Relaxed structures from a DFT study of interstitial Au in Zn2SnO4 (P4122)

They can include metastable forms and reference structures, such as a clean host or a free molecule. Learned potentials proposed many of the starting structures, and made any amorphous part.

A periodic cell (AuO160Sn40Zn80, charge +2, atomic moments summing to 0.9 μB), relaxed in r2SCAN:
281
Lattice="6.133 12.266 -8.6148 6.133 12.266 8.6148 12.266 -6.133 -8.6148" pbc="T T T"
Zn 17.02 6.116 -15.092
O 18.296 7.735 -15.113
O 16.817 3.226 -13.014
O 16.822 6.088 -12.981
Sn 15.323 4.719 -12.938
O 13.813 6.078 -12.851
O 16.706 9.304 -12.927
O 13.773 9.332 -12.797
O 19.96 9.356 -12.831
Zn 18.313 10.935 -12.747
Zn 16.802 7.664 -11.794
Zn 13.601 0.053 -10.91
O 15.193 4.576 -10.857
Sn 13.705 3.101 -10.807
O 12.314 4.575 -10.817
Zn 13.634 6.146 -10.756
Sn 19.826 9.195 -10.762
O 12.295 10.71 -10.794
O 15.149 10.683 -10.796
O 18.447 10.706 -10.769
O 12.315 1.598 -10.723
O 15.217 1.639 -10.731
O 12.291 7.693 -10.689
O 15.155 7.707 -10.655
O 18.446 7.701 -10.708
Sn 13.655 9.196 -10.724
Zn 19.794 12.278 -10.741
O 18.463 13.832 -10.706
O 21.318 13.844 -10.68
Zn 10.684 4.623 -9.713
Zn 16.851 4.626 -9.714
Zn 10.677 10.702 -9.687
Zn 16.809 10.71 -9.65
O 14.059 0.027 -8.93
Sn 15.409 1.542 -8.682
Zn 12.171 1.61 -8.696
O 13.823 2.918 -8.713
O 13.817 6.188 -8.655
O 7.697 9.067 -8.693
O 13.817 9.056 -8.663
O 13.842 12.319 -8.65
O 19.963 12.333 -8.656
O 19.97 15.198 -8.694
Zn 12.243 -4.705 -8.583
Zn 12.25 7.508 -8.593
Zn 18.387 7.517 -8.612
Sn 9.187 7.578 -8.606
Sn 15.312 7.569 -8.589
O 7.668 12.346 -8.648
O 10.718 12.35 -8.565
Zn 12.295 13.625 -8.614
Zn 18.398 13.649 -8.608
Sn 15.333 13.702 -8.593
Sn 21.462 13.708 -8.608
O 10.707 0.086 -8.546
O 10.644 2.962 -8.528
O 10.683 6.198 -8.545
O 16.82 6.202 -8.55
O 10.674 9.072 -8.522
O 16.803 9.059 -8.519
O 16.832 12.333 -8.545
O 16.815 15.199 -8.524
Au 12.937 -0.766 -7.503
Zn 7.683 4.584 -7.548
Zn 13.826 4.596 -7.523
Zn 7.68 10.705 -7.54
Zn 13.823 10.706 -7.512
Zn 19.947 10.705 -7.547
Zn 19.946 16.847 -7.544
O 15.46 1.581 -6.604
O 9.35 13.872 -6.555
O 12.17 1.548 -6.533
O 9.291 1.603 -6.542
Sn 10.805 3.092 -6.451
Zn 10.887 6.146 -6.454
Zn 17.024 6.139 -6.455
O 6.069 7.705 -6.513
O 9.337 7.719 -6.539
O 12.198 7.704 -6.501
O 15.464 7.71 -6.525
O 18.335 7.702 -6.513
Sn 4.698 9.207 -6.464
Sn 10.826 9.207 -6.455
Sn 16.959 9.198 -6.452
Zn 10.877 12.256 -6.456
Zn 17.026 12.269 -6.455
O 12.23 13.813 -6.542
O 18.336 13.838 -6.51
O 21.61 13.846 -6.541
O 15.475 13.853 -6.531
Sn 16.971 15.344 -6.456
Zn 17 18.404 -6.461
Sn 10.683 -3.135 -6.371
O 15.467 4.548 -6.38
O 9.329 4.562 -6.378
O 12.203 4.556 -6.411
O 6.071 10.707 -6.41
O 9.333 10.704 -6.385
O 12.199 10.707 -6.399
O 15.473 10.694 -6.365
O 18.336 10.698 -6.406
Sn 10.898 15.306 -6.395
O 12.242 16.829 -6.383
O 15.471 16.826 -6.377
O 18.335 16.848 -6.405
O 21.599 16.828 -6.387
O 9.229 -1.583 -6.321
Zn 10.592 0.068 -6.31
O 11.917 -1.571 -6.075
Zn 7.63 1.553 -5.355
Zn 13.829 1.569 -5.387
Zn 7.691 7.711 -5.394
Zn 13.813 7.7 -5.369
Zn 13.846 13.819 -5.374
Zn 19.962 13.84 -5.411
Zn 7.673 13.856 -5.393
Zn 19.883 19.957 -5.352
O 4.565 3.204 -4.402
O 10.691 3.2 -4.393
O 16.808 3.197 -4.391
Zn 6.167 4.76 -4.362
O 4.579 6.069 -4.358
O 10.71 6.077 -4.366
O 16.824 6.075 -4.36
O 16.826 9.342 -4.38
O 10.678 9.353 -4.389
O 10.695 12.218 -4.367
O 10.677 15.472 -4.355
O 16.812 15.486 -4.387
O 16.813 18.35 -4.356
Zn 6.086 -1.39 -4.281
O 13.803 -0.054 -4.263
O 10.599 -0.037 -4.266
Sn 9.21 4.709 -4.306
Sn 15.326 4.701 -4.305
Zn 12.267 4.758 -4.302
O 7.719 6.087 -4.274
O 13.827 6.073 -4.255
Sn 9.187 10.848 -4.313
Sn 15.332 10.834 -4.298
Zn 6.127 10.907 -4.315
Zn 12.258 10.894 -4.302
Zn 18.392 10.875 -4.326
O 7.693 12.229 -4.268
O 16.839 12.207 -4.35
O 19.974 12.204 -4.287
Sn 9.173 16.97 -4.3
Zn 12.253 17.04 -4.274
Sn 15.315 16.975 -4.312
Zn 18.379 17.045 -4.31
O 10.677 18.346 -4.34
Sn 9.122 -1.448 -4.238
O 7.644 -0.051 -4.214
O 7.733 3.199 -4.229
O 13.84 3.201 -4.23
O 13.841 9.347 -4.216
O 19.98 9.343 -4.247
O 7.701 9.351 -4.227
O 13.833 12.21 -4.246
O 13.834 15.469 -4.223
O 19.968 15.484 -4.245
O 13.816 18.349 -4.247
Zn 4.606 7.713 -3.27
Zn 16.814 13.839 -3.257
Zn 4.579 1.562 -3.239
Zn 10.701 1.593 -3.179
Zn 10.715 7.704 -3.242
Zn 16.826 7.688 -3.23
Zn 10.696 13.809 -3.208
Zn 10.699 19.966 -3.208
Zn 16.817 19.966 -3.221
O 2.966 4.52 -2.254
O 6.295 4.596 -2.292
Sn 7.608 3.059 -2.16
Sn 13.699 3.071 -2.151
O 9.091 4.552 -2.242
O 12.324 4.564 -2.213
O 15.187 4.558 -2.239
Zn 13.634 6.135 -2.156
Zn 7.577 6.172 -2.186
Sn 7.56 9.211 -2.158
Sn 13.688 9.205 -2.15
Sn 19.826 9.174 -2.202
O 6.189 10.713 -2.221
O 9.051 10.7 -2.243
O 12.318 10.706 -2.205
O 15.192 10.693 -2.226
O 18.473 10.705 -2.205
Zn 7.508 12.274 -2.161
Zn 13.633 12.263 -2.156
Sn 13.684 15.336 -2.159
O 9.039 16.834 -2.232
O 12.317 16.838 -2.199
O 15.177 16.824 -2.24
Zn 7.48 0 -2.119
O 2.929 1.56 -2.077
O 6.177 1.606 -2.07
O 6.191 7.698 -2.092
O 9.062 7.721 -2.078
O 12.319 7.703 -2.102
O 15.189 7.723 -2.066
O 18.436 7.708 -2.073
O 9.049 13.843 -2.068
O 12.322 13.828 -2.096
O 15.192 13.849 -2.067
Zn 13.641 18.406 -2.144
O 12.315 19.966 -2.092
O 15.178 19.983 -2.061
Sn 13.682 21.468 -2.147
O 9.057 1.57 -2.045
Zn 4.726 4.651 -1.294
Zn 10.726 4.581 -1.065
Zn 16.827 4.588 -1.074
Zn 10.694 10.713 -1.085
Zn 16.832 10.695 -1.084
Zn 10.694 16.849 -1.079
O 1.624 2.947 -0.13
O 7.691 2.927 -0.082
O 7.7 6.189 -0.067
O 13.812 6.194 -0.064
O 7.702 9.059 -0.089
O 13.826 9.066 -0.079
O 7.683 12.325 -0.056
O 7.702 15.192 -0.082
O 13.826 15.199 -0.086
Sn 3.065 1.4 -0.01
O 4.528 6.148 0.022
Zn 6.161 7.501 0.004
Zn 12.25 7.522 0.003
Sn 9.199 7.574 -0.005
Sn 15.308 7.565 -0.003
O 13.825 12.322 -0.048
Zn 12.241 13.644 -0.009
Sn 9.185 13.694 0.002
Sn 15.292 13.714 -0.007
O 13.825 18.466 -0.05
Zn 12.256 19.782 0.001
O 4.429 3.087 0.105
O 10.692 6.198 0.055
O 16.824 6.215 0.056
O 4.606 9.104 0.076
O 10.674 9.071 0.085
O 10.688 12.325 0.052
O 10.677 15.192 0.073
O 10.693 18.463 0.052
O 10.681 21.337 0.083
O 16.789 9.092 0.151
Zn 2.851 4.46 0.351
Zn 7.707 4.58 1.075
Zn 7.679 10.706 1.068
Zn 13.758 10.704 1.086
O 6.064 7.696 2.087
O 9.312 7.714 2.067
O 12.171 7.709 2.102
O 15.388 7.666 2.081
O 9.332 13.844 2.068
O 12.192 13.827 2.089
Sn 10.826 15.332 2.137
Zn 10.892 18.404 2.144
Zn 4.797 6.146 2.205
Sn 4.703 9.21 2.165
Sn 10.797 9.207 2.16
O 6.071 10.703 2.215
O 9.309 10.696 2.246
O 12.168 10.704 2.226
Zn 10.859 12.266 2.157
O 9.339 16.822 2.223
O 12.204 16.831 2.194
O 3.325 4.589 2.252
Zn 7.687 7.701 3.243
Zn 7.691 13.81 3.215
O 10.654 9.343 4.234
Sn 9.173 10.844 4.316
Zn 6.121 10.897 4.316
O 10.678 12.212 4.26
Sn 9.214 16.962 4.281
O 7.688 9.346 4.398
O 7.678 12.221 4.377
O 6.174 10.702 6.413
O 9.034 10.699 6.391
Zn 7.481 12.26 6.477

A periodic cell (AuO160Sn40Zn80, charge +4, atomic moments summing to 0.9 μB), relaxed in r2SCAN with forces of up to 0.11 eV/Å left:
281
Lattice="6.133 12.266 -8.6148 6.133 12.266 8.6148 12.266 -6.133 -8.6148" pbc="T T T"
Zn 17.028 6.135 -15.078
O 18.356 7.71 -15.147
O 16.824 3.223 -13.004
O 16.836 6.084 -12.984
O 16.822 9.332 -13.006
Sn 15.333 4.716 -12.921
Zn 18.402 10.895 -12.913
O 13.818 6.089 -12.844
O 13.846 9.35 -12.829
O 19.977 9.351 -12.824
Zn 16.86 7.684 -11.851
O 15.191 4.566 -10.852
O 15.217 10.687 -10.85
Zn 13.642 0.039 -10.769
Sn 13.699 3.083 -10.762
O 12.318 4.59 -10.833
Zn 13.636 6.128 -10.762
Sn 13.777 9.18 -10.77
Sn 19.831 9.196 -10.754
O 12.308 10.675 -10.792
O 18.465 10.699 -10.822
O 12.32 1.591 -10.71
O 15.191 1.591 -10.677
O 15.192 7.678 -10.679
O 18.454 7.699 -10.703
O 12.229 7.825 -10.723
Zn 19.769 12.275 -10.745
O 18.46 13.847 -10.69
O 21.343 13.842 -10.677
Zn 10.798 9.396 -10.285
Zn 10.707 4.549 -9.694
Zn 16.835 4.58 -9.696
Zn 16.889 10.676 -9.675
O 13.837 0.086 -8.673
O 13.84 2.95 -8.692
O 13.832 6.182 -8.679
O 7.745 9.033 -8.683
O 13.843 9.04 -8.706
O 7.724 12.331 -8.685
O 13.913 12.271 -8.706
O 19.98 12.324 -8.662
O 19.989 15.188 -8.69
Zn 12.221 -4.741 -8.627
O 10.704 0.058 -8.557
Zn 12.261 1.392 -8.615
Sn 15.329 1.469 -8.602
Sn 15.347 7.544 -8.594
Zn 18.402 7.502 -8.604
O 16.883 12.3 -8.56
O 10.743 12.521 -8.636
Sn 15.428 13.67 -8.629
Zn 18.448 13.657 -8.595
Sn 21.483 13.696 -8.611
Au 12.281 13.819 -8.596
O 10.684 2.922 -8.527
O 10.702 6.136 -8.524
O 16.842 6.18 -8.542
Zn 12.288 7.429 -8.51
Sn 9.182 7.478 -8.529
O 16.819 9.048 -8.523
O 16.799 15.213 -8.542
O 10.707 8.917 -8.449
Zn 13.789 -1.481 -7.51
Zn 7.697 4.542 -7.533
Zn 13.838 4.566 -7.509
Zn 13.812 10.641 -7.501
Zn 7.69 10.693 -7.541
Zn 19.951 10.707 -7.545
Zn 19.974 16.84 -7.546
O 12.189 13.849 -6.567
O 15.458 13.838 -6.577
O 9.347 -4.552 -6.543
Sn 10.836 -3.062 -6.467
Zn 10.899 0.013 -6.463
O 9.344 1.576 -6.539
O 12.213 1.573 -6.508
O 15.477 1.595 -6.529
Sn 10.841 3.071 -6.461
O 6.084 7.705 -6.513
O 9.335 7.695 -6.483
O 12.219 7.702 -6.456
O 15.471 7.707 -6.53
O 18.345 7.694 -6.502
Sn 4.704 9.206 -6.457
Sn 16.968 9.192 -6.451
O 9.348 13.842 -6.511
O 18.334 13.832 -6.524
O 21.613 13.847 -6.542
Sn 16.965 15.328 -6.467
Zn 17.037 18.379 -6.501
O 9.33 -1.577 -6.382
O 12.195 -1.555 -6.385
O 6.084 4.572 -6.409
O 9.337 4.555 -6.371
O 12.22 4.567 -6.386
O 15.49 4.57 -6.358
Zn 10.911 6.125 -6.415
Zn 17.033 6.131 -6.438
Sn 10.834 9.191 -6.419
O 6.083 10.705 -6.415
O 9.353 10.71 -6.386
O 12.173 10.734 -6.43
O 15.467 10.684 -6.385
O 18.346 10.688 -6.397
Zn 10.817 12.248 -6.389
Zn 17.05 12.253 -6.448
Sn 10.76 15.398 -6.395
O 12.183 16.833 -6.391
O 15.45 16.798 -6.391
O 18.343 16.817 -6.428
O 21.609 16.831 -6.375
Zn 7.706 1.549 -5.408
Zn 13.826 1.576 -5.371
Zn 7.672 7.699 -5.356
Zn 13.899 13.815 -5.351
Zn 19.961 13.852 -5.397
Zn 19.975 19.944 -5.395
Zn 13.843 7.685 -5.339
Zn 7.648 13.835 -5.331
Zn 6.189 -1.39 -4.371
O 10.698 -0.052 -4.352
O 10.683 3.211 -4.386
O 16.85 3.216 -4.371
O 4.582 3.299 -4.416
O 4.564 6.104 -4.357
O 16.822 9.347 -4.385
O 10.685 9.357 -4.367
O 10.691 12.223 -4.35
O 16.811 12.217 -4.375
O 16.803 15.442 -4.405
O 10.676 15.474 -4.362
O 16.843 18.257 -4.44
Sn 9.225 -1.441 -4.331
Sn 9.214 4.715 -4.315
Sn 15.348 4.703 -4.287
Zn 6.134 4.81 -4.32
Zn 12.286 4.751 -4.291
O 10.713 6.075 -4.334
O 16.855 6.077 -4.332
Sn 9.186 10.836 -4.291
Sn 15.324 10.832 -4.309
Zn 6.126 10.892 -4.304
Zn 12.256 10.891 -4.287
Zn 18.38 10.909 -4.307
O 13.815 12.208 -4.273
O 19.938 12.235 -4.26
Sn 15.318 16.922 -4.319
Sn 9.182 16.999 -4.263
Zn 12.257 17.038 -4.278
Zn 18.424 16.968 -4.334
O 10.704 18.346 -4.345
O 7.706 -0.056 -4.221
O 13.819 -0.036 -4.228
O 7.71 3.191 -4.231
O 13.858 3.212 -4.21
O 7.702 6.07 -4.228
O 13.849 6.072 -4.23
O 7.705 9.345 -4.218
O 13.832 9.352 -4.222
O 7.692 12.21 -4.245
O 13.819 15.455 -4.236
O 19.973 15.486 -4.225
O 13.856 18.34 -4.235
Zn 16.852 19.827 -3.427
Zn 10.763 1.572 -3.254
Zn 4.431 1.782 -3.336
Zn 4.565 7.727 -3.224
Zn 10.709 7.696 -3.208
Zn 16.818 7.708 -3.228
Zn 10.698 13.824 -3.189
Zn 16.841 13.809 -3.217
Zn 10.717 19.97 -3.219
O 2.93 4.565 -2.259
Zn 7.687 -0.028 -2.184
Sn 7.626 3.098 -2.202
O 6.201 4.526 -2.188
O 9.077 4.557 -2.225
O 12.346 4.569 -2.201
O 15.216 4.555 -2.22
Sn 19.807 9.25 -2.165
O 6.187 10.703 -2.203
O 9.051 10.694 -2.229
O 12.323 10.707 -2.206
O 15.183 10.702 -2.24
O 18.448 10.739 -2.223
O 9.056 16.824 -2.213
O 12.318 16.814 -2.21
O 15.183 16.824 -2.248
O 15.35 22.888 -2.225
O 9.057 1.586 -2.066
Sn 13.721 3.069 -2.144
Zn 7.512 6.15 -2.147
Zn 13.655 6.141 -2.148
O 6.189 7.698 -2.094
O 9.053 7.714 -2.062
O 12.325 7.704 -2.09
O 15.191 7.724 -2.063
O 18.457 7.736 -2.097
Sn 7.559 9.206 -2.148
Sn 13.696 9.207 -2.148
Zn 7.501 12.263 -2.14
Zn 13.646 12.262 -2.149
O 9.05 13.841 -2.063
O 12.327 13.823 -2.101
O 15.188 13.841 -2.069
Sn 13.696 15.319 -2.15
Zn 13.629 18.364 -2.148
O 12.366 19.947 -2.101
Sn 13.717 21.448 -2.123
O 6.174 1.528 -2.024
O 2.952 1.589 -2.017
O 15.35 20.085 -2.025
Zn 4.62 -0.336 -1.901
Zn 10.749 4.604 -1.083
Zn 16.847 4.569 -1.06
Zn 4.556 4.692 -1.115
Zn 10.701 10.709 -1.097
Zn 16.828 10.719 -1.084
Zn 10.705 16.845 -1.074
O 7.679 2.889 -0.065
O 1.521 2.998 -0.084
O 7.694 6.199 -0.052
O 7.708 9.066 -0.073
O 13.834 9.063 -0.076
O 7.709 15.188 -0.068
O 13.835 15.179 -0.078
O 13.816 18.421 -0.076
O 13.83 6.196 -0.049
O 16.835 6.198 0.048
Zn 6.126 7.545 0.006
Zn 12.27 7.514 -0.006
Sn 9.197 7.582 0.003
Sn 15.326 7.571 0.005
O 7.703 12.324 -0.039
O 10.699 12.335 0.018
O 13.824 12.329 -0.042
Zn 12.27 13.646 -0.011
Sn 9.191 13.703 0.003
Sn 15.336 13.691 0.003
Zn 12.263 19.774 0.008
Sn 2.944 1.543 0.077
O 4.433 3.061 0.128
O 4.566 6.224 0.076
O 10.694 6.205 0.059
O 4.565 9.079 0.099
O 10.685 9.075 0.086
O 16.817 9.068 0.08
O 10.692 15.185 0.078
O 10.715 18.454 0.057
O 10.711 21.321 0.084
Zn 7.671 4.67 1.143
Zn 7.678 10.71 1.068
Zn 13.834 10.706 1.059
Zn 10.896 12.254 2.045
O 6.08 7.704 2.114
O 9.338 7.734 2.081
O 12.21 7.704 2.114
Sn 10.844 9.197 2.137
O 9.375 13.815 2.1
O 12.181 13.809 2.145
Sn 10.841 15.348 2.128
Zn 10.901 18.414 2.149
Zn 4.733 6.173 2.18
Sn 4.71 9.214 2.169
O 6.105 10.701 2.244
O 9.384 10.747 2.249
O 12.199 10.725 2.221
O 9.34 16.822 2.225
O 3.162 4.589 2.275
Zn 7.688 7.683 3.233
Zn 7.69 13.827 3.222
O 10.703 9.349 4.227
Sn 9.179 10.823 4.28
Zn 6.131 10.886 4.331
Sn 9.176 17.025 4.278
O 7.74 9.331 4.427
O 7.728 12.218 4.412
O 7.75 15.465 4.394
O 10.714 12.186 4.633
O 6.246 10.699 6.442
Zn 7.44 12.308 6.463

A periodic cell (AuO160Sn40Zn80, charge +5), relaxed in r2SCAN:
281
Lattice="6.133 12.266 -8.6148 6.133 12.266 8.6148 12.266 -6.133 -8.6148" pbc="T T T"
O 18.369 7.709 -15.159
Zn 17.027 6.133 -15.078
O 16.82 3.224 -13.003
O 16.833 6.087 -12.987
O 16.823 9.334 -13.007
Sn 15.332 4.717 -12.922
Zn 18.402 10.894 -12.917
O 13.818 6.096 -12.841
O 19.981 9.347 -12.83
O 13.85 9.355 -12.827
Zn 16.859 7.683 -11.851
O 15.191 4.568 -10.852
Zn 13.641 0.04 -10.769
Sn 13.697 3.086 -10.763
O 12.319 4.596 -10.834
Zn 13.643 6.129 -10.761
Sn 13.776 9.189 -10.768
Sn 19.827 9.195 -10.756
O 12.315 10.692 -10.79
O 15.201 10.717 -10.841
O 18.462 10.7 -10.827
Zn 19.774 12.271 -10.757
O 12.322 1.59 -10.711
O 15.191 1.586 -10.68
O 15.189 7.693 -10.676
O 18.451 7.701 -10.703
O 12.224 7.843 -10.717
O 18.451 13.838 -10.685
O 21.337 13.833 -10.681
Zn 10.795 9.397 -10.282
Zn 10.708 4.546 -9.696
Zn 16.834 4.581 -9.695
Zn 16.89 10.664 -9.684
O 13.839 0.081 -8.676
O 13.846 2.948 -8.695
O 13.83 6.194 -8.681
O 7.741 9.026 -8.686
O 13.85 9.07 -8.705
O 7.722 12.306 -8.68
O 19.969 12.316 -8.666
O 13.745 12.424 -8.662
O 19.979 15.179 -8.691
Zn 12.217 -4.749 -8.625
O 10.707 0.056 -8.562
Zn 12.262 1.393 -8.617
Sn 15.33 1.463 -8.606
Zn 18.399 7.5 -8.603
Sn 15.346 7.552 -8.592
O 16.825 12.291 -8.566
O 10.774 12.489 -8.637
Zn 18.439 13.632 -8.598
Sn 15.428 13.705 -8.628
Sn 21.474 13.691 -8.611
Au 12.275 13.814 -8.594
O 10.685 2.919 -8.532
O 10.7 6.135 -8.527
O 16.835 6.183 -8.54
Zn 12.282 7.429 -8.514
Sn 9.178 7.477 -8.532
O 16.82 9.052 -8.521
O 16.793 15.226 -8.541
O 10.704 8.919 -8.445
Zn 13.79 -1.474 -7.506
Zn 7.697 4.542 -7.539
Zn 13.842 4.568 -7.514
Zn 13.794 10.61 -7.454
Zn 7.679 10.663 -7.527
Zn 19.949 10.702 -7.544
Zn 19.974 16.835 -7.55
O 12.204 13.822 -6.579
O 15.456 13.846 -6.582
O 9.352 -4.554 -6.545
Sn 10.841 -3.068 -6.471
Zn 10.9 0.013 -6.469
O 9.347 1.574 -6.545
O 12.215 1.57 -6.512
O 15.484 1.582 -6.535
Sn 10.843 3.069 -6.466
O 6.078 7.703 -6.514
O 9.328 7.69 -6.485
O 12.222 7.703 -6.46
O 15.469 7.717 -6.53
O 18.344 7.694 -6.5
Sn 4.697 9.204 -6.456
Sn 16.969 9.193 -6.451
O 9.37 13.837 -6.523
O 18.326 13.822 -6.534
O 21.607 13.842 -6.542
Sn 16.975 15.334 -6.463
Zn 17.041 18.38 -6.501
O 9.336 -1.581 -6.386
O 12.198 -1.558 -6.388
O 9.339 4.552 -6.378
O 12.222 4.565 -6.391
O 15.492 4.565 -6.36
Zn 10.914 6.122 -6.42
Zn 17.033 6.128 -6.438
Sn 10.825 9.177 -6.412
O 6.077 10.702 -6.41
O 9.347 10.705 -6.381
O 12.159 10.731 -6.421
O 15.456 10.694 -6.386
O 18.339 10.695 -6.395
Zn 10.805 12.225 -6.366
Zn 17.033 12.253 -6.44
Sn 10.779 15.379 -6.36
O 12.186 16.817 -6.387
O 15.451 16.795 -6.386
O 18.346 16.819 -6.426
O 21.605 16.83 -6.376
Zn 7.708 1.554 -5.429
Zn 13.829 1.577 -5.38
Zn 7.665 7.698 -5.357
Zn 19.957 13.847 -5.398
Zn 19.977 19.944 -5.399
Zn 13.842 7.679 -5.337
Zn 7.64 13.83 -5.32
Zn 13.931 13.816 -5.323
Zn 6.193 -1.396 -4.386
O 10.697 -0.054 -4.354
O 10.685 3.208 -4.391
O 16.85 3.209 -4.374
O 4.591 3.301 -4.423
O 4.566 6.102 -4.356
O 10.681 9.355 -4.363
O 16.823 9.35 -4.385
O 16.805 12.215 -4.372
O 16.799 15.439 -4.404
O 10.701 18.337 -4.353
O 16.844 18.257 -4.44
Sn 9.229 -1.44 -4.338
Sn 9.223 4.717 -4.324
Zn 12.292 4.746 -4.298
Sn 15.352 4.699 -4.287
Zn 6.14 4.817 -4.341
O 10.719 6.075 -4.338
O 16.861 6.074 -4.331
Sn 9.177 10.829 -4.282
Sn 15.32 10.828 -4.303
Zn 6.12 10.891 -4.3
Zn 12.248 10.883 -4.27
Zn 18.379 10.908 -4.304
O 10.685 12.22 -4.342
O 13.809 12.202 -4.273
O 19.937 12.228 -4.255
O 10.677 15.463 -4.346
Sn 15.32 16.922 -4.314
Sn 9.18 16.994 -4.267
Zn 12.261 17.045 -4.268
Zn 18.426 16.971 -4.331
O 7.706 -0.053 -4.241
O 13.822 -0.042 -4.245
O 7.715 3.189 -4.242
O 13.86 3.205 -4.21
O 7.708 6.067 -4.231
O 13.854 6.068 -4.23
O 7.701 9.342 -4.216
O 13.831 9.35 -4.221
O 7.692 12.207 -4.245
O 13.814 15.455 -4.234
O 19.971 15.484 -4.227
O 13.856 18.339 -4.239
Zn 4.377 1.767 -3.394
Zn 16.852 19.828 -3.428
Zn 10.772 1.571 -3.268
Zn 4.567 7.728 -3.228
Zn 10.712 7.692 -3.204
Zn 16.828 7.704 -3.229
Zn 10.693 13.813 -3.168
Zn 16.841 13.809 -3.213
Zn 10.713 19.964 -3.222
O 2.958 4.547 -2.257
Zn 7.687 -0.02 -2.224
Sn 7.632 3.106 -2.224
O 6.214 4.527 -2.201
O 15.217 4.546 -2.221
O 9.085 4.55 -2.23
O 12.349 4.565 -2.207
Zn 7.524 6.157 -2.156
Sn 19.827 9.246 -2.161
O 6.185 10.701 -2.201
O 9.046 10.689 -2.223
O 12.325 10.701 -2.201
O 15.183 10.699 -2.236
O 18.462 10.729 -2.217
O 9.052 16.82 -2.218
O 12.314 16.809 -2.211
O 15.18 16.821 -2.246
O 15.349 22.887 -2.231
O 9.044 1.579 -2.059
Sn 13.718 3.063 -2.144
Zn 13.663 6.135 -2.15
O 6.187 7.689 -2.092
O 9.052 7.71 -2.062
O 12.329 7.697 -2.09
O 15.2 7.722 -2.065
O 18.473 7.737 -2.082
Sn 7.551 9.202 -2.146
Sn 13.697 9.199 -2.146
Zn 7.496 12.261 -2.136
Zn 13.644 12.257 -2.14
O 9.043 13.839 -2.059
O 12.329 13.818 -2.099
O 15.186 13.838 -2.074
Sn 13.693 15.316 -2.145
Zn 13.623 18.359 -2.147
O 12.363 19.94 -2.106
Sn 13.714 21.439 -2.124
O 6.175 1.524 -2.003
O 2.973 1.562 -2.007
O 15.353 20.089 -2.026
Zn 4.609 -0.343 -1.93
Zn 4.585 4.724 -1.158
Zn 10.76 4.615 -1.089
Zn 16.844 4.56 -1.06
Zn 10.701 10.707 -1.095
Zn 16.832 10.717 -1.086
Zn 10.7 16.845 -1.078
O 7.648 2.894 -0.066
O 1.607 3.005 -0.081
O 7.695 6.194 -0.054
O 13.834 6.191 -0.051
O 7.708 9.06 -0.072
O 13.841 9.058 -0.074
O 7.705 15.185 -0.068
O 13.836 15.176 -0.077
O 13.812 18.421 -0.082
O 16.839 6.191 0.048
Zn 6.129 7.545 0.004
Zn 12.276 7.507 -0.006
Sn 9.199 7.58 0.002
Sn 15.329 7.564 0.001
O 7.7 12.325 -0.036
O 10.698 12.335 0.016
O 13.826 12.328 -0.04
Zn 12.27 13.644 -0.012
Sn 9.189 13.701 0.006
Sn 15.338 13.689 -0.001
Zn 12.256 19.775 0.006
Sn 2.948 1.494 0.075
O 4.637 2.917 0.1
O 4.566 6.201 0.076
O 10.694 6.203 0.061
O 4.569 9.067 0.095
O 10.688 9.071 0.084
O 16.831 9.06 0.075
O 10.687 15.184 0.073
O 10.708 18.452 0.054
O 10.704 21.315 0.085
Zn 7.678 10.707 1.064
Zn 13.838 10.704 1.055
Zn 7.678 4.698 1.166
Zn 10.897 12.251 2.038
O 6.082 7.695 2.108
O 9.34 7.731 2.079
O 12.212 7.703 2.113
Sn 10.848 9.193 2.134
O 9.378 13.816 2.103
O 12.177 13.81 2.141
Sn 10.841 15.354 2.117
Zn 10.897 18.413 2.144
Zn 4.739 6.169 2.18
Sn 4.714 9.208 2.166
O 6.106 10.696 2.243
O 9.386 10.743 2.244
O 12.2 10.722 2.214
O 9.336 16.821 2.224
O 12.217 16.841 2.199
O 3.185 4.556 2.253
Zn 7.691 7.681 3.228
Zn 7.691 13.821 3.217
O 10.71 9.351 4.225
Sn 9.176 10.81 4.272
Zn 6.132 10.877 4.325
Sn 9.18 17.026 4.275
O 7.739 9.325 4.425
O 7.734 12.215 4.413
O 7.771 15.453 4.402
O 10.714 12.182 4.618
O 6.244 10.691 6.439
Zn 7.432 12.293 6.46
